DFT results

WF₆ adsorbate on Si–H-functionalized α-cristobalite SiO₂(101) (Si–H: 4.9 nm⁻²), undissociated, 0.61 molecules/nm² by ωB97M-V//r²SCAN+rVV10 (remark: not checked against measurements) → electronic adsorption energy ΔE_ads, exothermic negative -0.27 eV
Hf(NMe2)4 adsorbed on bare amorphous HfO2, undissociated, 0.84 molecules/nm² by RPBE-D3//r²SCAN+rVV10 (remark: not checked against measurements; one small patch, and a learned potential made the glass) → electronic adsorption energy ΔE_ads, exothermic negative -3.11 eV
Si3H8 adsorbed on Si-terminated tetragonal WSi2(112) precovered with 14.5 F per nm², 1.24 nm² cell by optB88-vdW//rev-vdW-DF2 (remark: the same calculation in rev-vdW-DF2 missed its lab check on clean surfaces; the surface itself rearranges; the layer rearranges into a lower form than its reference; the layer has a lower arrangement that the search missed; may include a further rebuilding of the surface) → adsorbate binding energy (negative = attractive) -0.56 eV, weakening of adsorption relative to the clean surface (positive if weaker) 0.08 eV
WF₆ adsorption on AlN(0001) with F coverage of three quarters relative to the top Al atoms, undissociated, 1.00 molecules/nm² by rev-vdW-DF2//r²SCAN+rVV10 (remark: not checked against measurements; the slab has an unscreened polarization field; a bond of the surface opens) → electronic adsorption energy ΔE_ads, exothermic negative -1.64 eV
Ru(Me-amd)2(CO)2 adsorbed on Ru(10-15) precovered with 23.6 B per nm², 1.69 nm² cell, Me-amd: N,N'-dimethylacetamidinate by RPBE//rev-vdW-DF2 (remark: the same calculation in rev-vdW-DF2 missed its lab check on clean surfaces; the search may have missed a lower arrangement of the layer) → adsorbate binding energy (negative = attractive) -1.41 eV
Rh(100) with adsorbed N₂H₄ by rev-vdW-DF2 (remark: this method missed its lab check) → adsorbate binding energy (negative = attractive) -1.68 eV, reaction energy of formation from gaseous NH₃ and gaseous H₂ 0.22 eV
GaEt3 adsorbed on bare Ni(111), coverage 1.20 per nm², intact by vdW-DF2 (remark: the same calculation in r2SCAN+rVV10 missed its lab check; at best metastable, as a reacted form is lower in r2SCAN+rVV10) → electronic adsorption energy ΔE_ads, exothermic negative -0.75 eV
HCOOH on Ir(111) with 1.9 preadsorbed MeCp ligands per nm², periodic surface cell of 1.61 square nanometres by rev-vdW-DF2 (remark: this method missed its lab check on clean surfaces) → adsorbate binding energy (negative = attractive) -0.61 eV
SiHCl₃ adsorbed on the CH₂CHCH₂-precovered (3.4 nm⁻²), Co/Si-terminated CoSi(100) surface, periodic surface cell of 1.17 square nanometres by RPBE//rev-vdW-DF2 (remark: the same calculation in rev-vdW-DF2 missed its lab check on clean surfaces; the layer rearranges into a higher form than its reference, and a lower one may exist) → adsorbate binding energy (negative = attractive) 1.09 eV
CO₂ on the clean bixbyite Y₂O₃(111) surface, undissociated, 0.52 molecules/nm² by r²SCAN+rVV10 → electronic adsorption energy ΔE_ads, exothermic negative -1.71 eV
SiHCl₃/CoSi₂(111) (Si-terminated) with 3.4 EtCp/nm² preadsorbed, periodic surface cell of 1.49 square nanometres by optB88-vdW//rev-vdW-DF2 (remark: the same calculation in rev-vdW-DF2 missed its lab check on clean surfaces; the layer has a lower arrangement that the search missed) → adsorbate binding energy (negative = attractive) -0.58 eV
Mo(C₆H₆)(CO)₃ adsorbed on the Mo(110) surface precovered with 9.1 × 10^14 CO/cm², periodic surface cell of 1.75 square nanometres by rev-vdW-DF2 (remark: this method missed its lab check on clean surfaces) → adsorbate binding energy (negative = attractive) -4.78 eV
SiH2Cl2 adsorbed on bare α-Al2O3(1-102), coverage 0.82 per nm², intact by r²SCAN+rVV10 (remark: not checked against measurements) → electronic adsorption energy ΔE_ads, exothermic negative -2.23 eV
Al(iPr-amd)(C2H5)2 adsorbed on Al/Cu-terminated θ-CuAl2(101), iPr-amd: N,N'-diisopropylacetamidinate by optB88-vdW//rev-vdW-DF2 (remark: the same calculation in rev-vdW-DF2 missed its lab check) → adsorbate binding energy (negative = attractive) -1.24 eV, E_f (vs. Al(s), CH₄(g), NH₃(g), H₂(g)) 6.62 eV
InMe3 adsorbed on fluorinated anatase TiO2(001), with 4.7 terminal F per nm², undissociated, 0.78 molecules/nm² by ωB97M-V//r²SCAN+rVV10 (remark: not checked against measurements; the real surface's reconstruction is left out; a bond of the surface opens) → electronic adsorption energy ΔE_ads, exothermic negative -1.08 eV
CH₃ adsorbed on the CH₂CHCH₂-precovered (3.3 nm⁻²), Al/Co-terminated CoAl(110) surface, periodic surface cell of 0.91 square nanometres by r²SCAN+rVV10//rev-vdW-DF2 (remark: the same calculation in rev-vdW-DF2 missed its lab check on clean surfaces; the slab's lower magnetic state isn't used) → adsorbate binding energy (negative = attractive) -2.34 eV, weakening of adsorption relative to the clean surface (positive if weaker) -0.02 eV
CH3 adsorbed on Al/Ni-terminated NiAl(110) precovered with 3.2 CH2CHCH2 per nm², 0.94 nm² cell by r²SCAN+rVV10//rev-vdW-DF2 (remark: the same calculation in rev-vdW-DF2 missed its lab check on clean surfaces) → adsorbate binding energy (negative = attractive) -1.63 eV, weakening of adsorption relative to the clean surface (positive if weaker) 0.06 eV
RuCp2 adsorbed on Si(111), with one OH on each top Si atom, undissociated, 0.87 molecules/nm² by ωB97M-V//r²SCAN+rVV10 (remark: not checked against measurements; an idealized termination) → electronic adsorption energy ΔE_ads, exothermic negative -0.63 eV
Al(CH₃)₂Cl on CH₃O-covered, Al-terminated Al₃Ta(110) (CH₃O coverage 8.6 nm⁻²), periodic surface cell of 1.4 square nanometres by RPBE//rev-vdW-DF2 (remark: the same calculation in rev-vdW-DF2 missed its lab check on clean surfaces; an adsorbed state may be short-lived; the layer has a lower arrangement that the search missed) → adsorbate binding energy (negative = attractive) 0.22 eV
adsorbed Mo(CO)₆ on hydroxylated bixbyite-type In₂O₃(111), 3.4 bridging OH/nm², undissociated, 0.56 molecules/nm² by HSE06-D3//r²SCAN+rVV10 (remark: not checked against measurements) → electronic adsorption energy ΔE_ads, exothermic negative -1.08 eV
SiH3Cl adsorbed on Ni-terminated δ-Ni2Si(100) (axes b < a < c) precovered with 22.9 Ni per nm², periodic surface cell of 1.05 square nanometres by RPBE//rev-vdW-DF2 (remark: the same calculation in rev-vdW-DF2 missed its lab check on clean surfaces; an adsorbed state may be short-lived; it may split as it lands) → adsorbate binding energy (negative = attractive) -1.04 eV, weakening of adsorption relative to the clean surface (positive if weaker) 0.02 eV
CH₃ on Al/Sc-terminated Al₃Sc(111) with 8.6 preadsorbed Br atoms/nm², periodic surface cell of 1.16 square nanometres by rev-vdW-DF2 (remark: this method missed its lab check on clean surfaces) → adsorbate binding energy (negative = attractive) -1.31 eV, weakening of adsorption relative to the clean surface (positive if weaker) 0.86 eV
HBr adsorption complex on hydroxylated m-ZrO₂(1̄11) (2.3 terminal OH/nm², 2.3 bridging OH/nm², 2.3 H₂O/nm²), undissociated, 0.75 molecules/nm² by RPBE-D3//r²SCAN+rVV10 (remark: not checked against measurements; at best metastable, as a reacted form is lower in r2SCAN+rVV10) → electronic adsorption energy ΔE_ads, exothermic negative -0.30 eV
Mo(N(CH3)2)4 adsorbed on Si-terminated Mo5Si3(110) by rev-vdW-DF2 (remark: this method missed its lab check; some starts fell apart, so it may be short-lived) → adsorbate binding energy (negative = attractive) -2.48 eV, E_f (vs. Mo(s), CH₄(g), NH₃(g), H₂(g)) 6.72 eV